Calculated properties

When the reaction Mo(acac)3* → Mo(acac)2* + acac* on Mo(110) predosed with 3.4 C2H5 per nm² (1.75 nm² cell, acac: acetylacetonate) is calculated with harmonic transition-state theory on rev-vdW-DF2 (remark: this method missed its lab check on clean surfaces' barriers; may be too fast, as any rise to the separated fragments isn't counted), the log₁₀ of the forward rate constant kf (s⁻¹) at 200 °C is 11.4, the log₁₀ of the forward rate constant kf (s⁻¹) at 300 °C is 12.0, the log₁₀ of the forward rate constant kf (s⁻¹) at 400 °C is 12.5 and the log₁₀ of the reaction probability per gas-surface collision at 300 °C, without blocking by the layer is 0.0.
When the reaction Ru(cyclo[CH2CHCHCHCHCH])(cymene)* → Ru(cymene)* + cyclo[CH2CHCHCHCHCH]* on Ru(10-11) (cymene: p-cymene) is calculated with harmonic transition-state theory on RPBE//rev-vdW-DF2 (remark: an adsorbate's ring lies on the surface, and has nearly left its metal; only an estimate, as no saddle converged), the log₁₀ of the forward rate constant kf (s⁻¹) at 200 °C is 12.9, the log₁₀ of the forward rate constant kf (s⁻¹) at 300 °C is 12.9 and the log₁₀ of the forward rate constant kf (s⁻¹) at 400 °C is 12.9.
When CH3OH* dissociation into CH2OH* + H* on the Rh(111) surface at an acac coverage of 1.3 nm⁻² (1.57 nm² cell, acac: acetylacetonate) is calculated with harmonic transition-state theory on r2SCAN+rVV10//rev-vdW-DF2 (remark: the same calculation in rev-vdW-DF2 missed its lab check on clean surfaces' barriers; the slab's lower magnetic state isn't used), the log₁₀ of the forward rate constant kf (s⁻¹) at 200 °C is 7.4, the log₁₀ of the forward rate constant kf (s⁻¹) at 300 °C is 8.2, the log₁₀ of the forward rate constant kf (s⁻¹) at 400 °C is 8.9 and the log10 kb (s⁻¹ per site, unit coverages) at 300 °C is 7.2.
When the reaction AlCpCl* → Al(Cp)* + Cl* on Al-terminated Ni2Al3(10-11) is calculated with harmonic transition-state theory on RPBE//rev-vdW-DF2 (remark: the saddle has no imaginary mode on a rigid slab; the saddle is mainly another motion than the bond's breaking), the log₁₀ of the forward rate constant kf (s⁻¹) at 200 °C is 13.0, the log₁₀ of the forward rate constant kf (s⁻¹) at 300 °C is 13.1, the log₁₀ of the forward rate constant kf (s⁻¹) at 400 °C is 13.1 and the log10 kb (s⁻¹ per site, unit coverages) at 300 °C is 5.1.
When the reaction Hf(CpH)(NH2)Cl2* → Hf(CpH)(NH2)Cl* + Cl* on Hf/N-terminated HfN(100) is calculated with harmonic transition-state theory on r2SCAN+rVV10//rev-vdW-DF2 (remark: the same calculation in rev-vdW-DF2 missed its lab check on barriers), the log₁₀ of the forward rate constant kf (s⁻¹) at 200 °C is 9.9, the log₁₀ of the forward rate constant kf (s⁻¹) at 300 °C is 10.5, the log₁₀ of the forward rate constant kf (s⁻¹) at 400 °C is 10.8 and the log10 kb (s⁻¹ per site, unit coverages) at 300 °C is 8.9.
When the reaction CCHCC* → CHCC* + C* on Al/Cu-terminated θ-CuAl2(101) is calculated with harmonic transition-state theory on r2SCAN+rVV10//rev-vdW-DF2 (remark: the same calculation in rev-vdW-DF2 missed its lab check on barriers; the surface itself rearranges), the log₁₀ of the forward rate constant kf (s⁻¹) at 200 °C is 3.6, the log₁₀ of the forward rate constant kf (s⁻¹) at 300 °C is 5.4, the log₁₀ of the forward rate constant kf (s⁻¹) at 400 °C is 6.6 and the log10 kb (s⁻¹ per site, unit coverages) at 300 °C is 3.5.
When the surface reaction MoCl4* + SiI3* → MoCl3* + SiClI3* on the Si-terminated (10-11) surface of hexagonal MoSi2 is calculated with harmonic transition-state theory on RPBE//rev-vdW-DF2 (remark: the surface itself rearranges; an adsorbate has partly split; a lower path, on which other bonds change too, may exist), the log10 of the forward rate constant in site⁻¹ s⁻¹ at 200 °C and unit coverages is -0.6, the log10 of the forward rate constant in site⁻¹ s⁻¹ at 300 °C and unit coverages is 1.7 and the log10 of the forward rate constant in site⁻¹ s⁻¹ at 400 °C and unit coverages is 3.4.
When the reaction AlClF* → AlF* + Cl* on Al-terminated D023-ZrAl3(110) is calculated with harmonic transition-state theory on RPBE//rev-vdW-DF2, the log₁₀ of the forward rate constant kf (s⁻¹) at 200 °C is 9.1, the log₁₀ of the forward rate constant kf (s⁻¹) at 300 °C is 9.8, the log₁₀ of the forward rate constant kf (s⁻¹) at 400 °C is 10.3 and the log10 kb (s⁻¹ per site, unit coverages) at 300 °C is 10.9.